| formula | space group | system | method | remark | result |
|---|---|---|---|---|---|
| Ti<sub>2</sub>Fe<sub>2</sub>Rh<sub>2</sub>ZnAl | P-4m2 | - | BEEF-vdW | - | mean atomic volume 13.4 Å³ per atom |
| YFeGe | P4/nmm | - | PBEsol | - | cell parameter a 4.060 Å; cell parameter along the c axis 6.447 Å; calculated density 6.792 g cm⁻³; average nearest-neighbour interatomic distance 2.542 Å |
| W<sub>4</sub>Ta<sub>3</sub>Mo<sub>9</sub> | Pm-3m | under biaxial strain of +2.4% in the (110) plane | PET-OMAD-S (machine-learned potential) | - | strain energy per atom 20.10 meV atom⁻¹; average in-plane normal stress (+ tensile, − compressive) 8.251 GPa |
| Cs<sub>2</sub>TlAlCl<sub>6</sub> | Fm-3m | - | HSE06 | - | electron effective mass 0.45 m_0 |
| C<sub>16</sub>H<sub>28</sub>CuN<sub>2</sub>O<sub>2</sub> | C2/c | - | r2SCAN+D3(BJ) | doubtful | hole effective mass (harmonic mean over directions) 6.004 m_0 |
| CdMg3S3Se | Pmm2 | - | PET-OMAD-S (machine-learned potential) | - | polycrystalline shear modulus in the Voigt-Reuss-Hill approximation 15.46 GPa; E<sub>Hill</sub> 42.33 GPa; Poisson's ratio (Voigt–Reuss–Hill average) 0.369; longitudinal acoustic velocity (polycrystalline average) 4.878 km s⁻¹; v<sub>t</sub> (polycrystal) 2.224 km s⁻¹; elastic Debye temperature θ<sub>D</sub> 259.0 K |
| ordered Mg<sub>0.8</sub>Zn<sub>0.2</sub>Te | R-3m | - | PBEsol | - | density of electronic states g(E) within roughly 0.2 eV on either side of the Fermi level 0.187 states/eV per atom |
| rock-salt VN | Fm-3m | - | PBEsol | - | density of electronic states g(E) within roughly 0.2 eV on either side of the Fermi level 0.825 states/eV per atom; ⟨v<sub>F</sub>⟩ 4.461 10⁵ m/s |
| NiPd<sub>3</sub>Te<sub>6</sub> | R3m | - | MACE-MPA-0 (machine-learned potential) | - | E<sub>form</sub> -0.31 eV per atom |
| ordered Zr<sub>0.75</sub>Ti<sub>0.25</sub>O<sub>2</sub> | Cmmm | - | MACE-MPA-0 (machine-learned potential) | - | mean atomic volume 12.6 Å³ per atom |
| YSc<sub>4</sub>N<sub>5</sub> | R-3m | - | r2SCAN | - | hole effective mass (harmonic mean over directions) 0.388 m_0 |
| Sc4CoPd2Zn | R-3m | - | MACE-MPA-0 (machine-learned potential) | - | E<sub>form</sub> -0.62 eV per atom |
| Co<sub>2</sub>Pt<sub>4</sub>AuCu | P4mm | - | EAM (force field) | - | frequency of the lowest Γ-point optical mode (negative values denote imaginary frequencies) 42.13 cm⁻¹ |
| CsZnCdBO<sub>3</sub>Cl<sub>2</sub> | R3 | - | LDA | - | calculated direct band gap 3.514 eV |
| SnCd<sub>2</sub>HgS<sub>4</sub> | I-42m | - | PBEsol | - | frequency of the lowest Γ-point optical mode (negative values denote imaginary frequencies) 38.82 cm⁻¹ |
| Zn<sub>2</sub>Si<sub>2</sub>As<sub>3</sub>P | C2 | - | N12 | - | calculated electronic band gap 1.26 eV |
| NaLiNb2S4 | P-3m1 | - | rVV10 | - | mean atomic volume 17.2 Å³ per atom |
| CsCuIrCl<sub>6</sub> | P312 | - | SevenNet-l3i5+D3(BJ) (machine-learned potential) | - | frequency of the lowest Γ-point optical mode (negative values denote imaginary frequencies) 28.28 cm⁻¹ |
| Mn6NiBi2 | P-62m | -3% biaxial strain in the (10-10) plane, other dimensions held | optB88-vdW | - | total magnetic moment per atom 0.03 μ_B/atom |
| ordered Sn<sub>0.5</sub>Ge<sub>0.5</sub> | C2/m | - | PET-MAD-S 1.6 (machine-learned potential) | - | mean atomic volume 29.0 Å³ per atom |
| InAl<sub>3</sub>PAs<sub>3</sub> | P3m1 | - | PET-MAD-S 1.6 (machine-learned potential) | - | E<sub>form</sub> -0.54 eV per atom |
| Y<sub>2</sub>TiAu<sub>6</sub> | P6/mmm | - | PBEsol | - | calculated density 13.54 g cm⁻³; average nearest-neighbour interatomic distance 2.797 Å; cell parameter a 8.063 Å; cell parameter along the c axis 3.066 Å; average of the 11 shortest interatomic distances from the Au site 2.978 Å |
| UO<sub>2</sub>Br | Cmcm | +2.4% [100] uniaxial strain | optB86b-vdW+U | - | max. atomic spin moment m<sub>s</sub> 1.089 Bohr magnetons; strain energy per atom 12.55 meV atom⁻¹; uniaxial stress (+ tensile, − compressive) 7.803 GPa |
| MnPtCu<sub>2</sub> | P4/mmm | at a pressure of 2.5 GPa | mTASK | - | total magnetic moment per atom 1.19 μ_B/atom |
| γ-TeO<sub>2</sub> | - | +1% [001] uniaxial strain | HSE06+BSE | - | median of the optical transition energies 6.206 eV |
| C<sub>4</sub>H<sub>6</sub>Se<sub>4</sub> | P2<sub>1</sub>/c | with the lattice vectors of C<sub>4</sub>H<sub>6</sub>S<sub>4</sub> | HSE06+D3(BJ) | - | calculated electronic band gap 0.91 eV |
| BaAgSi<sub>6</sub> | P4/mmm | - | SOGGA11 | - | density of electronic states g(E) within roughly 0.2 eV on either side of the Fermi level 0.327 states/eV per atom |
| NaMg<sub>2</sub>AlSeS<sub>3</sub> | Cm | under biaxial strain of -2% in the (010) plane | PBEsol | - | mean atomic volume 22.9 Å³ per atom |
| Mo<sub>2</sub>CrTaN<sub>4</sub> | P-3m1 | - | HSE06 | without LO-TO splitting | ω<sub>max</sub>(Γ) 635 cm⁻¹ |
| Ti<sub>2</sub>ZrS<sub>2</sub>Se<sub>4</sub> | P3m1 | - | rev-vdW-DF2 | - | mean atomic volume 22.5 Å³ per atom |
| VCuAl | P4/nmm | under biaxial strain of -1.5% in the (100) plane | PET-OMAD-S (machine-learned potential) | - | strain energy per atom 2.403 meV atom⁻¹; average in-plane normal stress (+ tensile, − compressive) -1.916 GPa |
| TiScBr<sub>6</sub> | R-3 | with the lattice vectors of TiGaBr<sub>6</sub> | r2SCAN | - | average nearest-neighbour interatomic distance 2.580 Å; average of the 6 shortest interatomic distances from the Sc site 2.643 Å |